Calculated properties

We ran r2SCAN on an O atom (bonded to 4 Zn; 2.66 Å from the defect) at an O vacancy (charge +2; the missing O was bonded to 4 Zn; nearest metals Zn at 1.9 Å, Zn at 2.0 Å, Zn at 2.1 Å, Zn at 2.9 Å and Zn at 3.3 Å) in a-In-Zn-O (cation ratio In:Zn = 1:5) (remark: not checked against measurements; a learned potential made the glass; without the cell's charged background, about 0.2 eV higher per unit of positive charge; with the core hole its sign may differ) and found that its initial-state O 1s binding-energy shift (relative to its element's mean in the defect-free film) is 0.35 eV and its initial-state O 1s binding-energy shift (relative to the same atom without the defect) is 0.38 eV.

We ran r²SCAN molecular dynamics on one impact of a neutral 25 eV Cl atom on reconstructed β-Si$_3$N$_4$(0001) without any termination (normal impact, in-plane distance from the aim point 1.78 Å for N (depth 0.8 Å) and 0.46 Å for Si (depth 1.9 Å), sample at 0 K, depths referenced to the topmost host atom, negative outward) (remark: one trajectory, not a mean) and found that its distance from the projectile to its nearest atom (at 0.8 fs) is 3.39 Å, its distance from the projectile to its nearest atom (at 6.1 fs) is 2.87 Å, its distance from the projectile to its nearest atom (at 11.4 fs) is 2.41 Å, its distance from the projectile to its nearest atom (at 16.8 fs) is 2.06 Å, its distance from the projectile to its nearest atom (at 22.8 fs) is 1.56 Å and its distance from the projectile to its nearest atom (at 25 fs) is 1.48 Å.

When HCOOH* → HCO* + OH* on the Ir(111) surface with 1.9 (Cp) nm⁻² preadsorbed (cell cross-section 1.61 nm^2) is calculated with harmonic transition-state theory on rev-vdW-DF2 (remark: this method missed its lab check on clean surfaces' barriers; the layer has a lower arrangement that the search missed; any barrier to entering the layer is left out), the log10 of the reaction probability per collision from the gas (300 °C, if the layer doesn't block it) is -2.3.

When the band of the Si-O stretch of OH bonded to Si (mixed with the motion of the slab's own bonds; 5 modes per cell) at the reacting site after the step O-SiMe3* + Si2Cl6 → O-Si(SiCl3)Cl2* + SiMe3Cl (earlier: SiMe3(NMe2) binds at O-H and loses NMe2 as HNMe2; SiCl3 = trichlorosilyl) on α-cristobalite SiO2(101) with 4.9 single silanols per nm² (1.6 nm² cell) is calculated with PBEsol (remark: not checked against measurements; the product may have lower forms), the infrared intensity (per cell, field normal to the surface) is 110 km/mol.

When an ordered monolayer of the thiol C6H6S (R-SH → RS* + ½ H2, R = phenyl) on bare TiC(100) (3.57 molecules per nm², 1 per cell) is calculated with BEEF-vdW on rev-vdW-DF2 geometries (remark: not checked against measurements), the reaction energy per molecule (from the uncoated surface and the gas, negative if favourable) is -0.66 eV and the work function of the uncoated surface is 4.66 eV.

When the reaction of adsorbed CH$_3$CH$_2$OH with adsorbed Cl to give adsorbed CH$_3$CH$_2$O and adsorbed HCl on Mo(110) pre-covered with 8.0 Cl atoms per nm² (cell cross-section 1.12 nm^2) is calculated with r²SCAN+rVV10//rev-vdW-DF2 (remark: the same calculation in rev-vdW-DF2 missed its lab check on clean surfaces' barriers; the layer rearranges into a higher form than its reference, and a lower one may exist; the barrier may be too high, as the path starts above the reactants' lowest state), the activation barrier from the separately adsorbed reactants is 1.41 eV.

When CH3C(CH2)CH3 adsorbed on Al/Cu-terminated η2-CuAl(001) (axes b < c < a) is calculated with rev-vdW-DF2 (remark: this method missed its lab check), the adsorption energy (negative if bound) is -1.13 eV and the formation energy (against CH4(g) and H2(g)) is 2.16 eV.

We ran r2SCAN on α-Ga2O3 (R-3c) with Ge on 6.25% of the Ga sites (2.6×10²¹ cm⁻³) (periodic array of neutral dopants, at the undoped r2SCAN lattice, no spin-orbit coupling) (remark: the same calculation in HSE06 missed its lab check) and found that its optical effective mass along c (undoped host with as many electrons in rigid bands) is 0.563 m_e and its optical effective mass perpendicular to c (undoped host with as many electrons in rigid bands) is 0.526 m_e.

When the reaction 1/2 Cl2(g) → Cl(surface) on initially bare CoSi2(111), ending in a Si-Co-Si trilayer, after adsorbing 3.6 Cl per nm² (1.10 nm² cell) is calculated with RPBE//r²SCAN+rVV10 (remark: not checked against measurements), the mean reaction energy (from zero up to this coverage) is -1.55 eV and the mean reaction energy (from 0.9 per nm² up to this coverage) is -1.58 eV.

When diffusion of the pair of substitutional W and a vacancy on Al sites along the coincidence interface of Al3Sc(111) with O-terminated α-quartz SiO2(0001) (3:4 surface unit cells, twist angle 30°, in-plane strain in SiO$_2$ of 1.7% and 1.7%) is calculated with PBEsol (remark: the same calculation in r2SCAN missed its lab check; an idealized interface; the defect's lowest form includes an antisite, and might come apart; a lower structure may exist), the segregation energy from the same defect in bulk Al3Sc (negative if bound) is -2.34 eV.

When a Ga atom (bonded to 4 O; 3.97 Å from the defect) at an O vacancy holding one H (charge -1; as H on metal; the missing O was bonded to 3 Ga; nearest metals Ga at 2.0 Å, Ga at 2.2 Å, Ga at 2.2 Å, Ga at 3.4 Å and In at 3.5 Å) in a-In-Ga-O (cation ratio In:Ga = 1:5) is calculated with r2SCAN (remark: not checked against measurements; a learned potential made the glass; it may ionize in a larger cell; metals trap two of the electrons, and in HSE06 such forms are almost never as stable as charge +1; without the cell's charged background, about 0.2 eV higher per unit of positive charge; with the core hole its sign may differ), the initial-state Ga 1s binding-energy shift (relative to its element's mean in the defect-free film) is -0.25 eV and the initial-state Ga 1s binding-energy shift (relative to the same atom without the defect) is -0.17 eV.

We ran r²SCAN+rVV10//rev-vdW-DF2 on the dissociation of adsorbed CHCHCHCCH into adsorbed CHCHCH and CHC on the Al-terminated NiAl(100) surface (remark: the same calculation in rev-vdW-DF2 missed its lab check) and found that its activation barrier from the adsorbed reactant is 1.39 eV.

When an O atom (bonded to 3 Ga; 2.86 Å from the defect) at an O vacancy (charge 0; the missing O was bonded to 1 Ga and 3 Zn; nearest metals Ga at 1.6 Å, Zn at 1.7 Å, Zn at 2.6 Å, Zn at 2.8 Å and Ga at 3.2 Å) in a-Ga-Zn-O (cation ratio Ga:Zn = 1:5) is calculated with r2SCAN (remark: not checked against measurements; a learned potential made the glass; with the core hole its sign may differ), the initial-state O 1s binding-energy shift (relative to its element's mean in the defect-free film) is 0.02 eV and the initial-state O 1s binding-energy shift (relative to the same atom without the defect) is -0.23 eV.

We ran PBE0-D3(BJ)//ωB97X-D3(BJ) on the gas-phase dissociative electron attachment e⁻ + Co(CO)2(NO)(NMe3) → Co(CO)2(NO)⁻ + NMe3 (remark: not checked against measurements) and found that its thermochemical threshold energy at 0 K is -0.67 eV.

When O-site vacancy in 5:1 In:Sn amorphous oxide (cation atomic ratio) (site average) is calculated with DD-PBE0 (remark: a learned potential made the glass; not checked against measurements; some of its traps are shallow in r2SCAN, and may ionise in a larger cell; leaves out sites that trap nothing; at some sites another trap is over 1 eV lower), the transition level below conduction band (+2/0) is -0.50 eV, the transition level below conduction band (+2/0, after any downhill hop at each charge) is -0.74 eV and the transition level below conduction band (+2/0, with both charges kept at one site) is -0.36 eV.

We ran B3LYP-D4/C-PCM on the second transition state in the aqueous cleavage of the Si-Si bond of Si(SiH$_3$)$_2$F-SiH$_3$ (a cluster model of silicon) by NH$_2$O⁻ (3 further explicit waters, etchant at 1 mol/L, associative path; at this point: Si-O forms) and found that its Si-Si distance (bond to the leaving group) is 2.418 Å, its magnitude of the imaginary frequency is 43 cm-1, its Si-O distance (forming bond) is 2.252 Å and its angle between the forming bond and the bond to the leaving group is 85 degrees.